Computed values

bare wurtzite ZnO(10-10), ordered monolayer of the thiol C10H5F17S (R-SH → RS* + H*, R = 1H,1H,2H,2H-perfluorodecyl, H* on a surface anion), 1.99 molecules per nm², 1 per cell by BEEF-vdW on rev-vdW-DF2 geometries (remark: not checked against measurements) => reaction energy per molecule (from the uncoated surface and the gas, negative if favourable) -2.57 eV
N at the Σ9 (221)[1-10] symmetric tilt boundary in face-centred cubic Ir, interstitial, 2.25 solute atoms per nm² by r2SCAN => shortest N-Ir distance 2.03 Å, Bader charge of the N solute -0.90 e, expansion normal to the boundary, relative to the clean one 0.08 Å
gaseous ruthenium tetroxide (RuO4), Ru atom (bonded to 4 O), isolated molecule by HSE06 ΔSCF on r2SCAN+rVV10 geometries (remark: its lab check passed, but lacked some of these elements; functionals disagree widely; less sure for a transition metal in a compound) => core-level Ru 3d5/2 binding-energy shift (relative to Ru bonded to 10 C in gaseous RuCp2) 10.45 eV
a free-standing (110) film of 8 cation layers cut from polar orthorhombic (Pca21) Hf0.5Zr0.5O2, polar axis c, Hf and Zr in alternate planes, in-plane lattice relaxed, with areas as cut, bare by r2SCAN+rVV10 (remark: not checked against measurements; the k-mesh can miss a band edge) => ionisation energy (mean of both faces) 5.95 eV, electron affinity (mean of both faces) 1.87 eV, calculated band gap (counting any surface states) 4.1 eV
Si (elemental silicon), vacancy (VSi), in its lowest form at each charge by HSE06 => lowest principal value of the elastic dipole (positive if it expands the crystal) (charge +1, Fermi level at the valence band top) -12.5 eV, middle principal value of the elastic dipole (positive if it expands the crystal) (charge +1, Fermi level at the valence band top) -5.3 eV, highest principal value of the elastic dipole (positive if it expands the crystal) (charge +1, Fermi level at the valence band top) 0.4 eV
decomposition of surface-bound SiH₂F₂ to surface-bound SiHF₂ and hydrogen adatom on Mo(110) by harmonic transition-state theory on optB88-vdW//rev-vdW-DF2 (remark: the same calculation in rev-vdW-DF2 missed its lab check on barriers; it probably has a faster way to split) => log10 of the forward rate constant in s⁻¹ (200 °C) 12.8, log10 of the forward rate constant in s⁻¹ (300 °C) 12.8, log10 of the forward rate constant in s⁻¹ (400 °C) 12.9, log10 of the backward rate constant in s⁻¹ (300 °C, per site at unit coverages) 10.3, log10 of the reaction probability per collision from the gas (300 °C) 0.0
diamond-cubic Ge [Fd-3m], C on Ge's site next to interstitial F, at the measured lattice, charge +1, atom: C with 4 Ge at 2.03 to 2.11 Å, part of the defect by r2SCAN ΔSCF (remark: such values missed their lab check; one k-point can split like atoms by about 0.3 eV) => core-level C 1s binding-energy shift (relative to C on Ge's site at charge 0) 0.15 eV, initial-state part of the C 1s shift (relative to C on Ge's site at charge 0) 0.10 eV, final-state (screening) part of the C 1s shift (relative to C on Ge's site at charge 0) 0.05 eV
initially clean m-ZrO₂(-111) with an adsorbed HBr density of 0.8 × 10¹⁴ cm⁻², 1.33 nm² cell by r2SCAN+rVV10 => highest occupied level of the slab (relative to vacuum) -6.87 eV, lowest unoccupied level of the slab (relative to vacuum) -2.92 eV